Computed values

Calculations on Pt3Ni5Ge3Si5 (space group #8) with PET-OMat-S (machine-learned potential) yield a volume of 14.0 Å³ per atom.
With r²SCAN, we obtain for CF-type calcium monoaluminate ((001)-plane biaxial strain: -1.5%) an energy relative to the unstrained cell of 5.961 meV/atom and a mean in-plane stress, positive in tension of -6.625 GPa.